the reaction Ru(EtCp)(dmpd)* → Ru(dmpd)* + (EtCp)* on Ru(10-15) precovered with 11.8 H per nm², 1.69 nm² cell, dmpd: 2,4-dimethylpentadienyl / harmonic transition-state theory on optB88-vdW//rev-vdW-DF2 (remark: the same calculation in rev-vdW-DF2 missed its lab check on clean surfaces' barriers; the barrier may be far too high, as the path may not begin at the reactant's lowest pose; DFT didn't follow the whole path; may be too fast, as any rise to the separated fragments isn't counted) / log10 kf(200 °C) in s⁻¹: -3.7 / log10 kf(300 °C) in s⁻¹: -0.8 / log10 kf(400 °C) in s⁻¹: 1.3 / base-10 logarithm of the reaction probability per incident gas molecule at 300 °C, if not blocked by the layer: 0.0
reaction Rh(EtCp)(cod)* + O* → Rh(cod)* + cyclo[C(CH2CH3)CH(O)CHCHCH]* on Rh(100), cod: 1,5-cyclooctadiene / harmonic transition-state theory on optB88-vdW//rev-vdW-DF2 (remark: the same calculation in rev-vdW-DF2 missed its lab check on barriers; an adsorbed state has a lower form, perhaps behind a barrier; only an estimate, as no saddle converged) / lg(kf/s⁻¹) at 200 °C, site-normalised, unit coverages: 5.2 / lg(kf/s⁻¹) at 300 °C, site-normalised, unit coverages: 6.5 / lg(kf/s⁻¹) at 400 °C, site-normalised, unit coverages: 7.5